Computed values

Sr4Cu2O7 (P21/c) was studied in r²SCAN+rVV10, where its density equals 5.52 g/cm³, its energy above competing phases equals -37 meV/atom and its cohesive energy equals 5.03 eV/atom.

Within PBE0, Ba2Sn3O8 (C2/m) is found to have a static dielectric constant of 9.9.

Within HSE06 with independent particles, at long wavelengths, Sr2AmTiO6 (P4/mmm) is found to have a long-wave birefringence by independent particles on HSE06's bands of 0.038 and a long-wave refractive index by independent particles on HSE06's bands of 2.09.

KNb₅Te₈ (C2/m) was studied in r²SCAN+rVV10, where its ratio of the second-greatest to the greatest of the three principal plasma energies equals 0.62, its share of sunlight that a flat surface absorbs equals 57 %, its transmittance of daylight through a film 10 nm thick equals 36 %, its plasmonic quality −ε1/ε2 at 633 nm equals 0.00, its reflectance at 633 nm equals 41 % and its contrast of the reflectance between polarisations at 633 nm equals 1 points.

Within DFT-r2SCAN, NaMgBO3 (C2/c) is found to have a net magnetic moment of 0.00 μB/atom.

Sr2TaNb4O9 (P4/mmm) was studied in r²SCAN, for the best-conducting or the mean polarisation, where its photon energy at which transitions between bands give an ε2 of 1 for the best-conducting or the mean polarisation equals 0.65 eV.

Within DFT-r2SCAN, the Mo₂MnB₂(221) surface (P4/mbm) is found to have a surface energy of 3.27 J/m2.

Within r²SCAN0, AgZn₂F₅ (Cmcm) is found to have a formation energy of -2.35 eV/atom.

Within the bands' velocities (r²SCAN, with PBEsol's spin-orbit correction), Zr₅CuPb₃ (P6₃/mcm) is found to have a plasma energy in r2SCAN, with any correction for spin-orbit coupling of 2.61 eV.

rhombohedral Al₄C₃ (temperature: 300) was studied in Boltzmann equation in the hybrid HSE06, where its mean lattice thermal conductivity at 300 K by the Boltzmann equation in HSE06 equals 29.33 W/(m K), its lattice thermal conductivity in its worst direction at 300 K by the Boltzmann equation in HSE06 equals 28.85 W/(m K), its ratio of the best direction's lattice thermal conductivity to the worst's at 300 K by the Boltzmann equation in HSE06 equals 1.02 and its mean width of the phonons, as a share of their frequency, at 300 K by the Boltzmann equation in HSE06 equals 1.20 %.

Mg2Ge2As3P (C2) (temperature: 600, bands: hse06, carriers: holes, doping: 19) was studied in r²SCAN's bands fitted to HSE06's (without spin-orbit coupling), where its band gap of the bands used, in HSE06 equals 1.77 eV.

Within DFT-HSE06, ordered Sn₀.₅Ge₀.₅O₂ (P3₁21) is found to have a calculated least direct gap of 4.32 eV.

LuMoO₄ (C2/c) was studied in harmonic phonons in HSE06 (with PBEsol+U's Born charges), where its mean phonon frequency by HSE06 equals 365 cm⁻¹, its zero-point energy by HSE06 equals 67.9 meV per atom, its lowest phonon among the waves that double the cell (negative if imaginary) by HSE06 equals 66 cm⁻¹, its top of the phonon spectrum by HSE06 equals 861 cm⁻¹, its root-mean-square displacement of O along one axis at 0 K by HSE06 equals 0.0545 Å and its mean force constant of O by HSE06 equals 229 N/m.

NbW₃ (Fm3̄m) was studied in r²SCAN+rVV10, where its bulk modulus equals 290 GPa.

Within Boltzmann equation in r²SCAN, AgMg₂AlTe₄ (I4̄2m) is found to have a share of the lattice thermal conductivity that is tunnelling between modes at 300 K by the Boltzmann equation in r2SCAN of 2.42 %, a ratio of the best direction's lattice thermal conductivity to the worst's at 300 K by the Boltzmann equation in r2SCAN of 1.01, a lattice thermal conductivity in its worst direction at 300 K by the Boltzmann equation in r2SCAN of 2.93 W/(m K), a mean width of the phonons, as a share of their frequency, at 300 K by the Boltzmann equation in r2SCAN of 1.52 %, a mean lattice thermal conductivity at 300 K by the Boltzmann equation in r2SCAN of 2.94 W/(m K) and a mean lattice thermal conductivity in r2SCAN at 300 K in grains of 20 nm of 0.863 W/(m K).

the Nb₅Si₄(210) surface (P4₁2₁2) was studied in DFT-r2SCAN, where its work function equals 4.24 eV.